Simulation summary

ordered Sc₀.₅Al₀.₅N [P-4m2, No. 115], with the lattice vectors of GaAlN₂
functional: DFT (PBE)
calculated bandgap energy: 1.94 eV

NiCuGa [P3m1], on the lattice of NiCuAl
functional: DFT (PBEsol)
calculated bandgap energy: 0.00 eV

GaSc₂N₃ [P-3m1, No. 164]
functional: revTPSS
calculated bandgap energy: 0.77 eV

BiNaTe₂ [R-3m, No. 166]
functional: LAK
calculated bandgap energy: 1.60 eV

TiHfC [R3m, No. 160]
functional: WC
calculated bandgap energy: 0.00 eV

CaPbS2 [P4/mmm]
functional: rev-vdW-DF2
calculated bandgap energy: 0.71 eV

zinc blende GaAs [F-43m, No. 216]
functional: HSE06@PBE
calculated bandgap energy: 1.25 eV
measured: band gap 1.43 eV (sphalerite, at Γ)

gamma-MoC [P-6m2, No. 187]
functional: DFT-LDA
calculated bandgap energy: 0.00 eV
measured: MoC (phase not stated): band gap 0 eV (a metal, no gap)

BiNaSe₂ [R-3m, No. 166]
functional: hybrid DFT (HSE06)
calculated bandgap energy: 1.73 eV

B2 GaNi, with the lattice vectors of NiAl
functional: DFT (PBEsol)
calculated bandgap energy: 0.00 eV

HfSiC₂ [P-4m2, No. 115], -1% (001) biaxial strain
functional: revPBE
calculated bandgap energy: 0.00 eV

ZnTe [F-43m, No. 216]
functional: PBE0@PBE
calculated bandgap energy: 2.92 eV
measured: band gap 2.26 eV (298 K)

Mg2Si [Fm-3m]
functional: B3LYP
calculated bandgap energy: 1.33 eV
measured: band gap 0.78 eV (anti-fluorite)

AuCs [Pm-3m, No. 221], -0.5% (001) biaxial strain
functional: rSCAN
calculated bandgap energy: 1.20 eV
measured: unstrained AuCs (CsCl type, Pm-3m): optical gap 2.6 eV (298 K)

K3IO [Pm-3m]
functional: GW (G₀W₀@PBE)
calculated bandgap energy: 2.28 eV

FeVSb [F-43m, No. 216]
functional: hybrid DFT (HSE06)
calculated bandgap energy: 1.39 eV